DFT-HSE06 predicts that a (100)-oriented slab of MgAgCu2 (about 10 Å thick ({110} on the underlying tetragonal axes)) has a density of states within about 0.2 eV of the Fermi level of 0.355 states/eV per atom. vdW-DF-C09 predicts that a neutral Se-on-Hg antisite in HgZn2Se2Te in P3m1 (24-atom cell, from the pure elements) (remark: doubtful: it includes the strain energy of another functional's geometry) has a formation energy of 1.71 eV. DFT-r2SCAN gives v_Pt⁰ in MoPt2 in Cmcm, no. 63 (36-atom cell, Pt-rich) a formation energy of 2.22 eV. DFT-PBEsol predicts that Al_Sn in Zr5SnGe2 in Fmmm, no. 69 (1 in 4) has a density of states within about 0.4 eV of the Fermi level of 0.968 states/eV per atom. BEEF-vdW gives Ge_Al (site 3 of 7) in Al7As2Sb5 in R3m, no. 160 (1 in 21) a theoretical gap between filled and empty levels of 0.000 eV. r2SCAN+SOC gives Ir_Ru⁰ in TiRuIrSn in I-4m2, no. 119 (32-atom cell) a density of states within about 0.4 eV of the Fermi level of 0.335 states/eV per atom. PET-OMat-S (machine-learned potential) gives Se substituting for Pb in galena (PbS) in Fm-3m (1 in 16) a substitution energy of 2.59 eV. HSEsol predicts that Zr2AuZn in I4/mmm, no. 139 has a density of states within about 0.4 eV of the Fermi level of 0.791 states/eV per atom.